Simulation summary

bare InAs(110), reaction Zn (adatom) + In (top layer) → Zn (top layer) + In (adatom) (incorporation of an adatom), 1.57 nm² surface cell | r²SCAN+rVV10 | net Bader charge of the Zn adatom: 0.21 e | net Bader charge of the top-layer Zn atom: 0.54 e